## ThMn4Al8 intermetallic (I4/mmm)
r²SCAN results
charge-current spin polarization P_j (majority spin positive): 0.00 %
minimum plasma frequency over all directions: 2.37 eV
maximum plasma frequency over all directions: 2.45 eV
ρ_0λ: 27.3 10⁻¹⁶ Ω m²
minimum ρλ over the transport axes: 25.8 10⁻¹⁶ Ω m²
resistivity–mean free path product along the least favorable axis: 28.1 10⁻¹⁶ Ω m²